Simulation summary

crystal, space group, case, theory, remark, result
Ru(0001) (clean surface), -, "(cyclopentadienyl)tris(dimethylamido)hafnium adsorbed on a full inhibitor layer of ethanol (bound by EtOH → C2H5O* + ½ H2; 5.7 per nm²), less one molecule per cell,, 1.57 nm² of surface per supercell", transition-state theory on optB88-vdW//r2SCAN+rVV10, not checked against measurements; with estimated vibrations, log10 k_des (k_des in s⁻¹) for desorption of the intact molecule at 150 °C 10.2; log10 k_des (k_des in s⁻¹) for desorption of the intact molecule at 250 °C 11.9; log10 k_des (k_des in s⁻¹) for desorption of the intact molecule at 350 °C 13.1
amorphous form of InGaZnO4, -, "O atom (bonded to 3 In and 1 Zn; 3.38 Å from the defect) at an O vacancy (charge 0; the missing O was bonded to 1 In, 2 Ga and 1 Zn; nearest metals Ga at 1.5 Å, Ga at 1.7 Å, Zn at 2.2 Å, In at 2.4 Å and Ga at 3.5 Å)", HSE06 on r2SCAN geometries, such values missed their lab check; a learned potential made the glass, C_Q(¹⁷O) 3.05 MHz
amorphous Al2O3 surface with an OH density of 7.2 nm⁻², -, "reaction [C4H9O3P]H* + Mo(NtBu)2(NMe2)2 → [C4H9O3P]Mo(NtBu)2(NMe2)* + HNMe2 (Mo(NtBu)2(NMe2)2 = bis(tert-butylimido)bis(dimethylamido)molybdenum) at a full inhibitor layer of butylphosphonic acid (bound by BuPO3H2 + OH* → PC4H10O3* + H2O; 5.4 per nm²), cell footprint 1.11 nm², gas pressure set to 10 Pa", transition-state theory on ωB97M-V//r2SCAN+rVV10, not checked against measurements; one patch of a glass that a learned potential made; the reference layer relaxed to a lower form; the slab has a lower form; with estimated vibrations, log10 of the reactive sticking probability at 250 °C -10.0
an O vacancy with added N near the interface of amorphous Al2O3 on amorphous InGaZn4O7, -, 2.2 Å into the amorphous InGaZn4O7 from interface 1, r²SCAN, one site in one model; the glass itself may hold the carrier; includes a wider rearrangement of the stack; the same calculation in HSE06 missed its lab check, +3/+2 trap level above the valence band edge of amorphous InGaZn4O7 0.36 eV; +3/0 trap level above the valence band edge of amorphous InGaZn4O7 0.35 eV; +2/0 trap level above the valence band edge of amorphous InGaZn4O7 0.35 eV
clean anatase TiO2(101), -, "etch step *OH + *OH → *O + H2O(g) (H2O forming from OH and a neighbouring OH; once the site has reacted with 2 HCl), periodic surface cell, 1.16 nm² in area", ωB97M-V//r2SCAN+rVV10, not checked against measurements, ΔE_des of the gaseous product 0.70 eV
amorphous In-Ga-Zn oxide (In:Ga:Zn = 1:1:2), -, "Zn atom (neighbours O at 1.87, 1.91 and 1.96 Å; nearest metal Ga at 3.02 Å; 2.51 Å from the defect) at an O vacancy holding one H (charge 0; as H on metal; the missing O was bonded to 2 Ga and 1 Zn; nearest metals Ga at 1.9 Å, Zn at 2.5 Å, Ga at 2.7 Å, Zn at 3.1 Å and Zn at 3.2 Å)", HSE06 on r2SCAN geometries, a learned potential made the glass; this form is never the stable one in HSE06, s-projected atomic spin population (PAW sphere) 0.005 electrons; l = 1 projected spin population in the atom's PAW augmentation sphere 0.010 electrons; d component of the site-projected spin magnetisation (PAW sphere) 0.006 electrons
a-Ga-Zn-O (cation ratio Ga:Zn = 1:5), -, "O atom (bonded to 2 Ga and 2 Zn at 1.86 to 2.06 Å), sample 2, generated by quenching, no defect introduced", LAK on r2SCAN geometries, such values missed their lab check; a learned potential made the glass, C_Q(¹⁷O) -2.05 MHz
diamond cubic Si, -, "B-C pair (B_Si–C_i), charge +1, C3v symmetry, atom: the defect's C, with 1 B and 3 Si as neighbours", r²SCAN, the structure may be metastable in r2SCAN, highest local vibrational mode (LVM) frequency with only this atom allowed to move 968 1/cm; Einstein wavenumber along the intermediate principal axis (all other atoms fixed) 457 1/cm; lowest principal Einstein frequency of the atom with the rest of the lattice held fixed 442 1/cm
amorphous HfO2 with 6.7 OH per nm², -, "surface Hf atom (bonded to 6 O, and to N of the adsorbate; 3.2 Å below the adsorbate-free surface's top heavy atom) beside intact adsorbed SiMe2(NMe2)2, coverage 0.84 per nm²", HSE06 ΔSCF on r2SCAN+rVV10 geometries, "its lab check passed, but had no case like this; one small patch, and a learned potential made the glass; less sure for a transition metal in a compound", binding energy offset of the hafnium 4f7/2 photoemission peak from the substrate's own peak 0.30 eV
step in which adsorbed TaF5 and adsorbed AlH3 react to give adsorbed AlH3F and adsorbed TaF4 on Al-terminated Al3Ta(110), -, -, harmonic transition-state theory on optB88-vdW//rev-vdW-DF2, the same calculation in rev-vdW-DF2 missed its lab check on barriers, "log10 of the site-normalized forward rate constant in s⁻¹ at unit coverages, 200 °C 9.2; log10 of the site-normalized forward rate constant in s⁻¹ at unit coverages, 300 °C 9.9; log10 of the site-normalized forward rate constant in s⁻¹ at unit coverages, 400 °C 10.4; log10 of the reverse rate constant in s⁻¹ at 300 °C, per site at unit coverages 8.3"
rutile TiO2 codoped with 2 In_Ti and 2 Ta_Ti per 8 f.u., -, "lowest arrangement found, stress-free, space group Ima2", r2SCAN+rVV10, not checked against measurements, effective coordination number of Ta 5.9; greatest distance of any Ta atom from its ideal site 0.12 Å; mean indium–ligand distance 2.137 Å; minimum first-shell bond length R_min of In 2.130 Å; effective coordination number of In 6; greatest distance of any In atom from its ideal site 0.01 Å
amorphous La2Si2O7 network, -, "reaction La-O + HF → La-F + H-O of one molecule with one La-O bond, one representative scissile bond (2.45 Å), attacked La centre bound to 7 O, leaving-group O bound to 1 Si and 2 La at 97° and 145° to the scissile bond", r2SCAN+rVV10, a learned potential made the glass, theoretical zone-centre energy gap of the cell prior to the molecule's arrival 4.59 eV
"H interstitial in an amorphous Al2O3 stack sandwiched between TiN(001) electrodes, with 5.2 more O atoms per nm²", -, "d = 2.5 Å from the electrode's outermost plane, interface 1, 8.6×10¹³ cm^-2", HSE, one site in one model; not checked against measurements, "E_form (E_F = electrode Fermi level, μ referenced to molecular H2) -0.24 eV"
pair of (001) TiN electrodes separated by amorphous HfO2 and amorphous SiO2 (stack enriched in O by 1.7 atoms/nm²), -, "interstitial O (3.2 Å into the electrode from the electrode's outer plane against the amorphous HfO2; nearest its centre are O at 0.0 Å, Ti at 1.9 Å and Ti at 1.9 Å) in a stack", PBEsol on r2SCAN geometries, atoms' shifts narrowly missed their lab check; one small model of the interface, "defect-induced ΔE_B(Ti 2p) (initial state, averaged over 4 atoms 1.9 Å from the defect center) 0.21 eV; initial-state N 1s binding energy shift due to the defect, for a single atom 2.1 Å from the defect centre -0.44 eV; average initial-state N 1s BE shift due to the defect for the 2 atoms in the lower-valued of 2 groups 2.2 Å from its center -0.44 eV; initial-state contribution to the defect-induced N 1s binding-energy shift ΔE_B of an individual atom 2.2 Å from the defect center (algebraically higher of 2 distinct shifts at that distance) -0.36 eV; average initial-state N 1s BE shift due to the defect for the 4 atoms in the lower-valued of 2 groups 3.5 Å from its center 0.03 eV; defect-induced ΔE_B(N 1s) (initial state, averaged over 3 atoms 3.5 Å from the defect center, higher of 2 distinct values there) 0.06 eV"
Zn_Mo in free-standing monolayer 2H-MoTe2, -, -, r2SCAN+rVV10, such values missed their lab check, ε(+1/0) − E_v 0.08 eV; E_c − ε(+1/0) 1.09 eV; vacuum-referenced (+1/0) charge transition level -4.99 eV; ε(0/-1) − E_v 0.68 eV; E_c − ε(0/-1) 0.49 eV; vacuum-referenced (0/-1) charge transition level -4.39 eV
θ-CuAl2, I4/mcm, Ta on Al's site, GGA-PBEsol, not checked against measurements, "P_min, lowest principal value of the elastic dipole tensor P_ij (P > 0 for expansion) -0.9 eV; median of the three elastic dipole tensor eigenvalues (positive when the crystal tends to expand) -0.1 eV; elastic dipole tensor, max. principal value (> 0 for expansion) 0.7 eV"